First-principles data

Crystal, Space group, System, Theory, Remark, Result
wurtzite GaN, P63mc, "vacancy of N, charge +3, atom: Ga with 3 N at 1.87 Å, 2.3 Å from the defect", r2SCAN ΔSCF, "such values missed their lab check, which had only other elements", core-level Ga 2p binding-energy shift (relative to the perfect crystal) 1.96 eV; initial-state part of the Ga 2p shift (relative to the perfect crystal) 2.08 eV; final-state (screening) part of the Ga 2p shift (relative to the perfect crystal) -0.12 eV
one Ti atom on free-standing graphene with a six-atom hole (one ring) whose 6 rim atoms are replaced by N, -, where it lands, r2SCAN+rVV10, the spin state depends on the k-mesh, Hirshfeld moment of Ti 1.81 μB; net spin moment 1.99 μB
"native copper oxide, modeled as Cu2O(100) with 5.6 bridging OH groups per nm², versus SiOCH, modeled as methylated amorphous SiO2 with 2.8 Si-CH3 and 1.4 OH groups per nm²", -, "initial uptake of tricarbonyl(trimethylenemethane)ruthenium after the inhibitor bis(dimethylamino)dimethylsilane (100 Pa; a layer with a one-molecule gap in each cell wherever it stays, which leaves SiOCH with none), precursor at 10 Pa", transition-state theory on r2SCAN+rVV10 (no better than guessing on published processes), "this method missed its lab check on sticking probabilities; first steps on ideal surfaces, not a film's selectivity; one patch of a glass that a learned potential made; the limits are for a further step that takes 1 s or no time; the slab may have a lower form; this approach missed its lab check on selectivity; uptake on SiOCH may be too low; uptake on oxidised Cu is rough", lower limit of log10 of the uptake rate on oxidised Cu over that on SiOCH (150 °C) -0.1; lower limit of log10 of the uptake rate on oxidised Cu over that on SiOCH (250 °C) -0.1; lower limit of log10 of the uptake rate on oxidised Cu over that on SiOCH (350 °C) -0.1; upper limit of log10 of the uptake rate on oxidised Cu over that on SiOCH (150 °C) 6.2; upper limit of log10 of the uptake rate on oxidised Cu over that on SiOCH (250 °C) 6.3; upper limit of log10 of the uptake rate on oxidised Cu over that on SiOCH (350 °C) 7.3
bare NiAl(110), -, "surface Ni atom (bonded to 6 Al and 3 Ni, and to S of the adsorbate; 0.1 Å below the adsorbate-free surface's top heavy atom; one of 2 alike) beside reacted COS (split into CO (on Ni) and S (on Al and Ni)), coverage 1.08 per nm²", RPBE ΔSCF on r2SCAN+rVV10 geometries, "its lab check passed, but had no case like this; other products may be lower", "core-level Ni 2p3/2 binding energy (from the Fermi level, calibrated to one measured line) 852.59 eV; core-level Ni 2p3/2 binding-energy shift (relative to the substrate's own line) -0.28 eV"
InGaZnO4 (IGZO), P2/m, "defect pair of antisite Zn on the Ga sublattice and antisite Zn on the Ga sublattice, Ga and Zn ordered in rows, charge +1, spin 3/2, about Cs symmetry, nucleus: In with 6 O at 2.15 to 2.23 Å, 6.59 Å from the atom with the most spin", r2SCAN on HSE06 geometries, the isotropic part lacks core polarization, isotropic ¹¹⁵In hyperfine coupling a -22.6 MHz; axial ¹¹⁵In hyperfine coupling b (A∥ = a + 2b) 0.29 MHz
aqueous [CuI(H2O)4]⁺ ion, -, "square pyramidal, doublet", B3LYP-D4/C-PCM with no outer waters, -, highest harmonic wavenumber 3832 cm-1
dissociation of [Ce(SO4)2(H2O)6]⁻ into [Ce(SO4)2(OH)(H2O)5]²⁻ and H⁺ in water, -, "ligand, in any protonation state: sulfate", ωB97M-V/SMD//B3LYP-D4 with 12 explicit outer waters, this method missed its lab check; the method's mean absolute error on like measurements is 1.6 log units, pKa at 25 °C 12.6; standard Gibbs energy of reaction at 25 °C 72.1 kJ/mol
an adlayer of iPr-amd on Co(0001), -, "1.33 nm² cell, iPr-amd: N,N'-diisopropylacetamidinate", RPBE//rev-vdW-DF2, "not checked against measurements; at best metastable in rev-vdW-DF2; a forced packing, past saturation; the program warned about an electronic state", "mean formation energy per adsorbate (3.0 per nm², against CH4(g), NH3(g) and H2(g)) 12.31 eV"
Sr-doped polar orthorhombic HfO2 (Pca2₁) with Sr on 3.12% of cation sites and charge-compensating vacancies on 1.56% of O sites, -, "(001) film at +3% biaxial strain, one quasi-random Hf31SrO63 cell", r2SCAN+rVV10, -, mean Bader charge of Sr 1.60 e; mean Bader charge of Hf 2.73 e; mean Bader charge of O -1.37 e
the reaction CH2C(C)CC(CH)CH2* + O* → CH2C(C)CC(CH)CH* + OH* on Ru(10-15), -, -, harmonic transition-state theory on RPBE//rev-vdW-DF2, -, "log10 of the forward rate constant in s⁻¹ (200 °C, per site at unit coverages) -5.5; log10 of the forward rate constant in s⁻¹ (300 °C, per site at unit coverages) -2.2; log10 of the forward rate constant in s⁻¹ (400 °C, per site at unit coverages) 0.1; log10 of the backward rate constant in s⁻¹ (300 °C, per site at unit coverages) 4.1"
amorphous Al2O3 with 7.2 OH per nm², -, "Mo(CO)6 adsorbed on a full inhibitor layer of ethanethiol (bound by EtSH + OH* → C2H5S* + H2O; 4.5 per nm²), 1.11 nm² cell", r2SCAN+rVV10, one patch of a glass that a learned potential made; the slab has a lower form, shortest distance from the molecule's O to the surface's H 2.04 Å; height of the precursor's Mo above the undisturbed layer's top heavy atom 2.3 Å; net Bader charge of the adsorbed molecule -0.03 e
"amorphous mixed oxide of indium, gallium and zinc in the atomic proportions 3:2:1", -, "Ga atom (neighbours O at 1.85, 1.86 and 1.90 Å; nearest metal Ga at 3.03 Å; 2.02 Å from the defect) with the most spin in its sphere at an O vacancy holding two H (charge +1; as H2; the missing O was bonded to 2 In, 1 Ga and 1 Zn; nearest metals Ga at 2.0 Å, Zn at 2.6 Å, In at 2.8 Å, In at 3.1 Å and In at 3.6 Å)", DFT-r2SCAN, not checked against measurements; a learned potential made the glass; it may ionize in a larger cell; this method's Ga and In couplings were 30 to 70% too small in two measured radicals; the isotropic part lacks core polarization; this form is never the stable one in HSE06, isotropic ⁶⁹Ga hyperfine coupling 2702 MHz; principal ⁶⁹Ga hyperfine value (smallest in size) 2627 MHz; principal ⁶⁹Ga hyperfine value (middle in size) 2631 MHz; principal ⁶⁹Ga hyperfine value (largest in size) 2848 MHz